Computed values

DFT (r2SCAN) gives a (0001)-oriented surface of hexagonal Al3BC [No. 194] (remark: may be polar) a specific surface energy of 1.81 J m-2.

DFT (r2SCAN) gives a (110)-oriented surface of monoclinic CsGaSe2 [No. 15] a specific surface energy of 0.12 J m-2.

r²SCAN+rVV10 gives a (-212)-oriented surface of triclinic Al8In10P20SiZn [No. 1] a specific surface energy of 1.00 J m-2.

DFT (r2SCAN) gives a (010)-oriented surface of johachidolite (AlB3CaO7) a specific surface energy of 1.32 J m-2.

DFT (r2SCAN) gives a (001)-oriented surface of tetragonal Ni7Si [No. 123] a specific surface energy of 2.45 J m-2.

DFT (r2SCAN) predicts that a (100)-oriented surface of tetragonal Ba3GeO5 [No. 140] has a specific surface energy of 0.79 J m-2.

r²SCAN+rVV10 gives the (211) surface of La3Pd3Bi4 [I-43d] a specific surface energy of 1.03 J m-2.

DFT (r2SCAN) gives a (411)-oriented surface of cubic neodymium digermanate [No. 227] a specific surface energy of 1.51 J m-2.